Computed values

| compound | space group | theory | result |
|---|---|---|---|
| orthorhombic Ti6Co5 | No. 65 | PBEsol | near-Fermi-level density of states (DOS, window half-width ≈ 0.4 eV) 1.160 states/eV per atom |
| orthorhombic BaCaTi2O6 | No. 25 | HISS | hole effective mass (harmonic mean over directions) 1.165 m_e |